Ba₈PtGa₂ (No. 12) | r2SCAN+rVV10 | DOS at E_F 0.63 per eV per atom
Ba₄LaPd₃O₁₂ (No. 12) | DFT-r2SCAN | DOS at E_F 0.43 per eV per atom